Task: estimate the HSE06 result for FH2K2Rb (space group I4/mmm).
Answer: computed smallest direct gap 4.968 eV

Task: estimate the PBEsol result for CaAg2GaGe (space group I4mm).
Answer: lowest optical phonon at the zone centre (negative if imaginary) 58.56 cm⁻¹